In2S3 (indium sulphide) in Imm2 / r2SCAN and r2SCAN+rVV10 / ω_LO,max 386 1/cm
Zn2SiO5 in Imm2 / r²SCAN (remark: without LO-TO splitting) / maximum zone-center phonon frequency (no LO-TO splitting) 1077 1/cm